Computed values

Crystal	Symmetry	System	Method	Remark	Isotropic hyperfine coupling constant a_iso of ⁴³Ca [MHz]	Anisotropic ⁴³Ca hyperfine constant b (A∥ = a + 2b) [MHz]
α-Al₂O₃	R-3c, No. 167	Ge_Al-Ca_Al pair, charge -1, spin 1/2, about C3 symmetry, nucleus: Ca with 6 O at 2.07 to 2.29 Å, part of the defect, 2.88 Å from the atom with the most spin	hybrid DFT (HSE06)	this charge is never the stable one; the isotropic part lacks core polarization	0.70	-0.11
w-AlN	-	Zn_Al-Ca_Al pair, charge -1, spin 1/2, about Cs symmetry, nucleus: Ca with 5 N at 2.18 to 2.89 Å, part of the defect, 2.19 Å from the atom with the most spin	DD-PBE0 on HSE06 geometries	the isotropic part lacks core polarization	-16.5	-7.53